rock salt MgO, Ga_Mg–Va_Mg pair, charge +2, spin 3/2, about C2v symmetry, nucleus: Mg with 6 O at 2.00 to 2.23 Å, 2.23 Å from the atom with the most spin, mean of 2 alike / DD-PBE0 on HSE06 geometries (remark: the isotropic part lacks core polarization) / isotropic ²⁵Mg hyperfine coupling a: 1.71 MHz / axial ²⁵Mg hyperfine coupling b (A∥ = a + 2b): -0.30 MHz
4H-SiC in P63mc, Mg on Si's site next to Si on C's site, 4H polytype, charge +3, spin 1/2, on the quasi-cubic site of C and the quasi-cubic site of Si, about Cs symmetry, nucleus: Mg with 3 C at 2.15 to 2.52 Å and 3 Si at 2.37 to 2.39 Å, part of the defect, 2.37 Å from the atom with the most spin / HSE06 (remark: the isotropic part lacks core polarization) / isotropic ²⁵Mg hyperfine coupling a: -5.66 MHz / axial ²⁵Mg hyperfine coupling b (A∥ = a + 2b): -4.33 MHz
hexagonal GaN, B_Ga–Mg_Ga pair, charge 0, spin 1/2, about C1 symmetry, nucleus: Mg with 4 N at 2.03 to 2.13 Å, part of the defect, 3.81 Å from the atom with the most spin / DD-PBE0 on HSE06 geometries (remark: the isotropic part lacks core polarization) / isotropic ²⁵Mg hyperfine coupling a: 0.01 MHz / axial ²⁵Mg hyperfine coupling b (A∥ = a + 2b): -0.07 MHz
C in Fd-3m, Mg on C's site next to N on C's site, charge +1, spin 1, about C3v symmetry, nucleus: Mg with 1 N at 1.80 Å and 11 C at 1.87 to 2.55 Å, part of the defect, 1.87 Å from the atom with the most spin / HSE06 (remark: the isotropic part lacks core polarization) / isotropic ²⁵Mg hyperfine coupling a: 14.9 MHz / axial ²⁵Mg hyperfine coupling b (A∥ = a + 2b): 3.70 MHz
theta-Al₂O₃, F_O–Mg_Al pair, charge -1, spin 1/2, on the O site with 3 Al at a mean 1.83 Å and the Al site with 6 O at a mean 1.93 Å, about C1 symmetry, nucleus: Mg with 5 O at 1.97 to 2.16 Å and 1 F at 2.14 Å, part of the defect, 3.23 Å from the atom with the most spin / DD-PBE0 on HSE06 geometries (remark: this charge is never the stable one; the isotropic part lacks core polarization) / isotropic ²⁵Mg hyperfine coupling a: -3.10 MHz / axial ²⁵Mg hyperfine coupling b (A∥ = a + 2b): -0.45 MHz
HfZrO4 in Pc, Mg on Hf's site next to interstitial H, polar orthorhombic phase, Hf and Zr in alternate (001) planes, charge 0, spin 1/2, about C1 symmetry, nucleus: Mg with 7 O at 2.06 to 2.36 Å and 1 H at 2.14 Å, part of the defect, 2.1 Å from the atom with the most spin / PBEsol on HSE06 geometries (remark: this charge is never the stable one; the isotropic part lacks core polarization) / isotropic ²⁵Mg hyperfine coupling a: 2.71 MHz / axial ²⁵Mg hyperfine coupling b (A∥ = a + 2b): -0.17 MHz
cubic In₂O₃, Mg_In–Zn_In pair, charge -1, spin 1/2, on the In site with 6 O at a mean 2.18 Å and the In site with 6 O at a mean 2.19 Å, about C1 symmetry, nucleus: Mg with 6 O at 2.10 to 2.18 Å, part of the defect, 2.18 Å from the atom with the most spin / r²SCAN on HSE06 geometries (remark: this charge is never the stable one; the isotropic part lacks core polarization) / isotropic ²⁵Mg hyperfine coupling a: 1.98 MHz / axial ²⁵Mg hyperfine coupling b (A∥ = a + 2b): -0.19 MHz
monoclinic HfO₂, Mg_Hf–Sn_Hf pair, charge -1, spin 1/2, about C1 symmetry, nucleus: Mg with 6 O at 2.01 to 2.25 Å, part of the defect, 2.17 Å from the atom with the most spin / HSE06 (remark: this charge is never the stable one; the isotropic part lacks core polarization) / isotropic ²⁵Mg hyperfine coupling a: 2.00 MHz / axial ²⁵Mg hyperfine coupling b (A∥ = a + 2b): -0.25 MHz
zinc blende GaP, Mg_Ga–Va_P pair, charge -3, spin 1/2, about Cs symmetry, nucleus: Mg with 3 P at 2.59 to 2.64 Å and 3 Ga at 2.80 to 2.95 Å, part of the defect, 2.94 Å from the atom with the most spin / PBEsol on HSE06 geometries (remark: the isotropic part lacks core polarization) / isotropic ²⁵Mg hyperfine coupling a: -0.17 MHz / axial ²⁵Mg hyperfine coupling b (A∥ = a + 2b): -0.56 MHz
BN in F4̄3m, Mg_B, charge 0, spin 1/2, about C3v symmetry, nucleus: Mg with 4 N at 1.82 to 1.87 Å, part of the defect, 1.87 Å from the atom with the most spin / DD-PBE0 on HSE06 geometries (remark: the isotropic part lacks core polarization) / isotropic ²⁵Mg hyperfine coupling a: 9.41 MHz / axial ²⁵Mg hyperfine coupling b (A∥ = a + 2b): -3.54 MHz
wurtzite ZnO in P6₃mc, Cu_Zn–Mg_Zn pair, charge +1, spin 1, about C1 symmetry, nucleus: Mg with 4 O at 1.95 to 1.97 Å, part of the defect, 3.29 Å from the atom with the most spin / DD-PBE0 on HSE06 geometries (remark: the isotropic part lacks core polarization) / isotropic ²⁵Mg hyperfine coupling a: 0.38 MHz / axial ²⁵Mg hyperfine coupling b (A∥ = a + 2b): -0.11 MHz